First-principles data

Calculations on EuAu₂In₄ in Pnma with DFT (r2SCAN) yield a nearest neighbours (Au–In) of 2.81 Å and a nearest neighbours (Eu–In) of 3.31 Å.
With DFT (r2SCAN), we obtain for Sr5Mg in C2/m a nearest neighbours (Sr–Mg) of 3.58 Å and a nearest neighbours (Sr–Sr) of 4.05 Å.
Calculations on Ca4Cu2Au5 in P2/m with DFT (r2SCAN) yield a nearest neighbours (Cu–Cu) of 2.34 Å, a nearest neighbours (Cu–Au) of 2.54 Å, a nearest neighbours (Au–Au) of 2.85 Å, a nearest neighbours (Ca–Au) of 3.04 Å and a nearest neighbours (Ca–Cu) of 3.04 Å.
Calculations on Mn6O5F7 in Amm2 with r2SCAN+U yield a nearest neighbours (Mn–O) of 1.83 Å and a nearest neighbours (Mn–F) of 1.98 Å.